Relaxed structures from a DFT study of Al on C's site in SiC (P63mc); 4H polytype, on the C site with 4 Si at 1.89 Å

They can include metastable forms, forms that only their symmetry keeps from distorting, and reference structures, such as a clean host or a free molecule. Many lattices were held, and may come from another functional. Learned potentials proposed many of the starting structures, and made any amorphous part.

A supercell with the defect (1 Al, 79 C and 80 Si atoms, charge -1), relaxed in r2SCAN:
160
Lattice="-6.1558 10.6622 0 7.6948 -2.6655 -10.0772 -12.3116 -5.3311 0" pbc="T T T"
Si -3.075 -5.334 -10.073
Si -0.002 -5.333 -10.07
Si -4.618 -2.67 -10.075
Si -6.158 0.001 -10.073
Si -3.079 -0.003 -10.075
Si -7.694 2.669 -10.072
Si -4.61 2.666 -10.074
Si 1.545 2.672 -10.074
C -6.206 -5.257 -8.19
C -3.022 -5.245 -8.185
C -7.695 -2.665 -8.193
C -4.62 -2.661 -8.188
C 1.499 -2.664 -8.193
C 4.512 -2.664 -8.194
C -1.531 -2.629 -8.192
C -9.192 -0.077 -8.189
C -6.148 -0.001 -8.185
C -3.079 -0.007 -8.189
C 0.006 0.011 -8.194
C 3.076 0 -8.189
C -1.545 2.631 -8.193
Al -10.774 2.665 -8.204
C -7.591 2.673 -8.184
C -4.577 2.663 -8.189
C 1.544 2.669 -8.188
C -0.05 5.243 -8.194
C -6.155 5.333 -8.183
C -3.088 5.326 -8.19
Si -6.18 -3.529 -7.559
Si -3.056 -3.509 -7.562
Si -0.02 -3.549 -7.562
Si -7.682 -0.919 -7.559
Si -4.617 -0.892 -7.563
Si -1.53 -0.871 -7.565
Si 1.535 -0.887 -7.568
Si 4.618 -0.892 -7.555
Si -6.102 1.781 -7.557
Si -3.067 1.762 -7.562
Si 0.007 1.781 -7.567
Si 3.081 1.779 -7.564
Si -4.618 4.439 -7.559
Si -1.563 4.397 -7.566
Si 1.539 4.45 -7.554
Si -3.133 7.11 -7.565
Si -4.614 -5.954 -7.456
Si -9 1.649 -7.454
Si -7.694 4.444 -7.547
Si -0.238 6.973 -7.461
C -7.686 -6.226 -5.658
C -9.233 -3.553 -5.668
C -6.164 -3.547 -5.659
C -3.078 -3.542 -5.667
C -10.774 -0.873 -5.658
C -7.692 -0.896 -5.658
C -4.622 -0.891 -5.671
C -1.537 -0.882 -5.673
C 1.54 -0.888 -5.675
C -6.141 1.777 -5.658
C -3.075 1.773 -5.667
C 0.003 1.782 -5.674
C -4.62 4.441 -5.663
C -1.548 4.435 -5.671
C -6.164 7.109 -5.668
C -3.091 7.106 -5.67
C -12.366 1.747 -5.579
C -9.181 1.751 -5.574
C -7.701 4.441 -5.648
C -10.773 4.503 -5.576
Si -1.545 -2.661 -5.051
Si -3.084 -0.005 -5.055
Si 0.003 0.005 -5.054
Si 3.087 -0.005 -5.054
Si -10.773 2.666 -5.066
Si -1.538 2.667 -5.053
Si 1.541 2.678 -5.054
Si -4.618 7.995 -5.053
Si -6.162 -5.314 -5.005
Si -7.697 -2.666 -5.033
Si -4.62 -2.665 -5.04
Si -9.222 -0.011 -5.005
Si -6.156 -0.001 -5.04
Si -7.672 2.664 -5.004
Si -4.609 2.665 -5.037
Si -6.159 5.331 -5.039
Si -3.08 5.331 -5.043
Si -0.015 5.317 -5.009
Si -9.227 5.352 -5.007
Si -1.561 7.993 -5.008
C -9.222 -5.337 -3.174
C -10.771 -2.652 -3.174
C -4.62 -2.667 -3.15
C -6.159 -0.002 -3.151
C -3.094 -0.009 -3.179
C 0 0.001 -3.169
C -10.773 2.664 -3.154
C -1.538 2.676 -3.176
C -6.151 5.334 -3.15
C -3.076 5.332 -3.154
C -7.707 7.99 -3.175
C -4.607 7.992 -3.176
C -7.699 -2.668 -3.144
C -12.314 -0.013 -3.127
C -9.234 -0.01 -3.125
C -13.862 2.671 -3.126
C -7.68 2.673 -3.125
C -4.612 2.666 -3.15
C -12.32 5.336 -3.125
C -9.223 5.336 -3.127
Si -10.743 -4.426 -2.571
Si -1.568 0.902 -2.574
Si -6.156 8.854 -2.572
Si -7.698 -4.443 -2.507
Si -12.31 -1.787 -2.515
Si -9.234 -1.78 -2.507
Si -6.158 -1.779 -2.517
Si -3.079 -1.778 -2.527
Si -13.851 0.887 -2.511
Si -10.774 0.888 -2.515
Si -7.694 0.889 -2.513
Si -4.62 0.887 -2.522
Si -15.396 3.559 -2.516
Si -12.311 3.553 -2.514
Si -9.233 3.552 -2.516
Si -6.146 3.56 -2.507
Si -3.073 3.555 -2.522
Si -10.771 6.22 -2.512
Si -7.689 6.221 -2.512
Si -4.612 6.221 -2.522
C -10.719 -4.413 -0.713
C -1.593 0.915 -0.718
C -6.156 8.826 -0.716
C -12.31 -1.785 -0.62
C -9.231 -1.774 -0.617
C -6.157 -1.778 -0.623
C -13.851 0.888 -0.62
C -10.775 0.887 -0.621
C -7.695 0.893 -0.624
C -4.625 0.887 -0.629
C -9.235 3.549 -0.624
C -15.393 3.559 -0.62
C -12.31 3.553 -0.619
C -6.148 3.559 -0.618
C -3.076 3.557 -0.629
C -13.845 6.219 -0.617
C -10.767 6.22 -0.621
C -7.692 6.215 -0.622
C -4.611 6.22 -0.63
C -9.233 8.884 -0.63
Si -0.001 0 -0.298
Si -9.233 0.006 0.001
Si -6.163 0 -0.001
Si -3.081 0 -0.005
Si -7.691 2.669 -0.002
Si -4.612 2.665 0.001
Si -1.54 2.66 -0.001
Si -9.231 5.325 -0.001
Si -3.078 5.33 0.001
Si -10.773 7.996 0.001
Si -7.694 7.995 -0.003
Si -4.619 7.998 -0.001
